Simulation summary

Co2GeSe (Pmn2_1) | r2SCAN+rVV10 | calculated band gap: 0.00 eV
Nb20Ga4As8O (Cm), without spin polarization | DFT (r2SCAN) | formation energy: -0.65 eV/atom
Ba-Zr-Sn compound BaZrSn (P4/nmm) | r2SCAN+rVV10 | volume: 33.1 Å³/atom
Ba2CaH6 (Cmce), (100) surface | r2SCAN+rVV10 | ionization energy: 5.53 eV
K-Na compound K2Na (P4_2/mnm) | DFT (r2SCAN) | volume: 61.8 Å³/atom
Ti9O2N8 (C2/m) | DFT (r2SCAN) | formation energy: -2.13 eV/atom
BiZn7O3F13 (P2_1) | DD-r2SCANH with spin-orbit coupling | calculated band gap: 3.52 eV
Pt2SbTe (P-6m2) | DFT (r2SCAN) | density: 12.37 g/cm³ | energy above competing phases: 110 meV/atom | cohesive energy: 4.35 eV/atom | states at Fermi level: 0.59 per eV per atom
AlTi6O3 (P63/mmc) | DFT (PBEsol) | net magnetic moment: 0.00 μB/atom
Mg2PdAu5Zn2Al2 (P-3m1), (11-20) facet, slab: large | the study of adsorption in BEEF-vdW (on RPBE's structures) | spread of the adsorption energy of H over BEEF-vdW's ensemble: 0.15 eV | spread of the adsorption energy of CO over BEEF-vdW's ensemble: 0.14 eV | spread of the adsorption energy of H less that of CO over BEEF-vdW's ensemble: 0.14 eV
cadmium aluminum tin arsenide CdAl2SnAs4 (I-4) | DD-RSH-CAM with spin-orbit coupling | calculated excess of the least direct gap over the band gap by DD-RSH-CAM: 0.00 eV
AlTi4Ge2AsO16 (Pmma) | DFT (r2SCAN) | shear modulus: 127 GPa | Young's modulus: 322 GPa